## monoclinic hafnia, defect pair of a C-for-O substitution and a Ta-for-Hf substitution, charge +2, spin 1/2, on the O site with 3 Hf at a mean 2.08 Å, about C1 symmetry, nucleus: Hf with 6 O at 2.06 to 2.24 Å and 1 C at 2.28 Å, 2.28 Å from the atom with the most spin
DD-PBE0 on HSE06 geometries results
net spin on the atom (in its Voronoi cell): 0.007 electrons

## 4H-silicon carbide (P6_3mc, No. 186), defect pair of a F-for-C substitution and a vanadium-for-Si substitution, 4H polytype, charge +1, spin 3/2, on the hexagonal site of C and the quasi-cubic site of Si, about C1 symmetry, nucleus: Si with 3 C at 1.85 to 1.87 Å, 3.16 Å from the atom with the most spin
r2SCAN on HSE06 geometries results
remark: this charge is never the stable one; a state with opposed spins is lower; the ground state is unsure
net spin on the atom (in its Voronoi cell): 0.432 electrons

## α-quartz silica, defect pair of a C-for-O substitution and a Zr-for-Si substitution, charge +1, spin 1/2, about C1 symmetry, nucleus: Si with 3 O at 1.60 to 1.72 Å and 1 C at 1.82 Å, 1.82 Å from the atom with the most spin
PBEsol on HSE06 geometries results
remark: a lower, rearranged state exists
net spin on the atom (in its Voronoi cell): 0.039 electrons

## hexagonal lanthana (P-3m1, No. 164), defect pair of a N-for-O substitution and a vacancy on the O sublattice, charge 0, spin 1/2, on the O site with 6 La at a mean 2.73 Å and the O site with 4 La at a mean 2.39 Å, about Cs symmetry, nucleus: La with 6 O at 2.30 to 2.73 Å, with the most spin
r2SCAN on HSE06 geometries results
net spin on the atom (in its Voronoi cell): 0.133 electrons

## cubic diamond (carbon), substitutional Pd impurity, charge 0, spin 1, about C3v symmetry, nucleus: C with 3 C at 1.50 to 1.51 Å and 1 Pd at 1.85 Å, 1.85 Å from the atom with the most spin
r2SCAN on HSE06 geometries results
net spin on the atom (in its Voronoi cell): -0.018 electrons

## diamond cubic silicon, defect pair of a substitutional B impurity and an interstitial Ni atom, charge 0, spin 1/2, about Cs symmetry, nucleus: Si with 1 B at 2.17 Å, 3 Si at 2.38 to 2.42 Å and 1 Ni at 2.54 Å, 2.54 Å from the atom with the most spin
DD-PBE0 on HSE06 geometries results
remark: another electronic state than HSE06's
net spin on the atom (in its Voronoi cell): 0.019 electrons

## hafnon (hafnium silicate), vanadium-for-Hf substitution, charge -2, spin 3/2, about C2v symmetry, nucleus: Si with 4 O at 1.61 to 1.63 Å, 2.73 Å from the atom with the most spin
r2SCAN on HSE06 geometries results
net spin on the atom (in its Voronoi cell): 0.001 electrons

## zincblende Si0.5Ge0.5, Re-for-Si substitution, an ordered alloy, charge +1, spin 1, about Td symmetry, nucleus: Ge with 3 Si at 2.41 Å and 1 Re at 2.46 Å, 2.46 Å from the atom with the most spin, mean of 4 alike
DD-PBE0 on HSE06 geometries results
net spin on the atom (in its Voronoi cell): -0.002 electrons

## ordered Hf0.5Zr0.5O2 (Pc, No. 7), defect pair of a La-for-Zr substitution and a Ti-for-Hf substitution, polar orthorhombic phase, Hf and Zr in alternate (001) planes, charge 0, spin 1/2, about C1 symmetry, nucleus: La with 8 O at 2.31 to 2.82 Å, part of the defect, 4.44 Å from the atom with the most spin
r2SCAN on HSE06 geometries results
remark: a lower, rearranged state exists
net spin on the atom (in its Voronoi cell): 0.019 electrons

## m-zirconium dioxide, defect pair of a F-for-O substitution and an interstitial F atom, charge +1, spin 1/2, on the O site with 3 Zr at a mean 2.09 Å, about C1 symmetry, nucleus: F with 1 O at 2.09 Å, 3 Zr at 2.18 to 2.63 Å and 1 F at 2.24 Å, part of the defect, 2.09 Å from the atom with the most spin
r2SCAN on HSE06 geometries results
net spin on the atom (in its Voronoi cell): 0.137 electrons

## diamond-cubic germanium, substitutional Mn impurity, at the measured lattice, charge -1, spin 2, about Cs symmetry, nucleus: Ge with 4 Ge at 2.43 to 2.46 Å, 4.01 Å from the atom with the most spin, mean of 2 alike
r2SCAN on HSE06 geometries results
net spin on the atom (in its Voronoi cell): 0.014 electrons

## disilicon dinitride oxide (Cmc2_1, No. 36), defect pair of a C-for-N substitution and antisite O on the N sublattice, charge +1, spin 1/2, about C1 symmetry, nucleus: Si with 1 O at 1.62 Å, 2 N at 1.71 to 1.73 Å and 1 C at 1.82 Å, 1.82 Å from the atom with the most spin
r2SCAN on HSE06 geometries results
net spin on the atom (in its Voronoi cell): 0.009 electrons